Calculated properties

formula & symmetry & functional & remark & formation energy [eV per atom] \\
\hline
Cu3NiSe2S2 & Cmm2 & DFT (r2SCAN) & - & -0.22 \\
Zr3TiSe8 & Immm & DFT (r2SCAN) & - & -1.36 \\
Zn7S2Te5 & R3m & DFT (LDA) & doubtful: it includes the strain energy of another functional's geometry & -0.33 \\
V2Ga3 & P-1 & DFT (r2SCAN) & - & -0.19 \\